Simulation summary

At the r2SCAN+rVV10 level, the etch step (*N)2(*NH)SiF + HF(g) → (*N)(*NH)SiF2 + *NH (HF breaking the Si-N back bond (to *N)) on (0001) face of beta-Si3N4 bearing 6.0 fluorine atoms and 6.0 NH groups per square nanometer (1.50 nm² surface cell) (remark: the product has a lower form; charges from the smooth valence density) shows a total Bader charge of the atoms that came from the gas (with the products adsorbed) of -0.38 e.
According to r2SCAN+rVV10, the reaction Bi(CH3)3(g) → Bi(CH3)2* + CH3* (dissociative adsorption; Bi(CH3)2 goes to the P atom and CH3 to the Ga atom) at two bonded surface atoms (bare Ga and bare P) on clean GaP(110) (1.25 nm² cell) (remark: charges from the smooth valence density) has a total Bader charge of the atoms that came from the gas (at the transition state) of 0.16 e and a total Bader charge of the atoms that came from the gas (with the products adsorbed) of -0.01 e.
According to r2SCAN+rVV10, the etch step CF3I(g) → CF3 (on 1 Ga) + I (on 1 Ga), where the CF3 is held only through its F, with no bond from its C to the surface (CF3I breaking its C-I bond) on bare GaN(10-10) (0.99 nm² cell) (remark: a far lower form of the product probably exists; charges from the smooth valence density) has a total Bader charge of the atoms that came from the gas (with the products adsorbed) of -0.52 e.
At the r2SCAN+rVV10 level, the reaction Zn(C2H5)2(g) → ZnC2H5* + C2H5* (dissociative adsorption; ZnC2H5 goes to the As atom and C2H5 to the Al atom) at two bonded surface atoms (bare Al and bare As) on bare AlAs (110) surface (1.36 nm² supercell) (remark: charges from the smooth valence density) shows a total Bader charge of the atoms that came from the gas (with the products adsorbed) of -0.39 e.